layered antiperovskite Na4OI2, (210) surface plane, top layer Na4OI2, then Na4OI2 / r2SCAN / calculated E_g,surf: 2.09 eV